Calculated properties

According to DFT (r2SCAN), Mg at the Ti position (Mg_Ti) in C15 Co₂Ti in Fd-3m, No. 227 (1 of 8 replaced) has a cell length a of 6.586 Å, a ⟨d_NN⟩ (dopant site, 16-fold coordination) of 2.778 Å and a ΔV_atom/V_atom of 0.346 %.
At the hybrid DFT (HSE06) level, a neutral Au-on-Y antisite in Y2AuIn8 in Cmmm (33-atom cell, from the pure elements) (remark: doubtful: it includes the strain energy of another functional's geometry) shows an E_f of 2.10 eV.
According to EAM (force field), the (10-10) Al₃PdTa₂ surface in P6₃/mmc, No. 194 (slab thickness = 13.4 Å) has an E_surf of 1.34 J/m^2.
According to SOGGA, Mo₂TiHf₅N₈ in P2/m, No. 10 has a near-Fermi-level density of states (DOS, window half-width ≈ 0.4 eV) of 0.420 states/eV per atom.
According to DFT (r2SCAN), La3Pt3P2 in Cmcm has a near-Fermi-level density of states (DOS, window half-width ≈ 0.4 eV) of 0.431 states/eV per atom.
According to PET-OMat-S (machine-learned potential), LaInAl in P-6m2 has a heat of formation of -0.47 eV atom⁻¹.
According to DFT (PBEsol), neutral Mo on the Na site (Mo_Na) (site 2 of 2) in MoNaO₂ in P-1, No. 2 (32-atom supercell) has a near-Fermi-level density of states (DOS, window half-width ≈ 0.4 eV) of 0.285 states/eV per atom.
According to EAM (force field), the (100) Mo₁₀Ta surface in C2/m, No. 12 (slab thickness = 5.6 Å) has an E_surf of 2.57 J/m^2.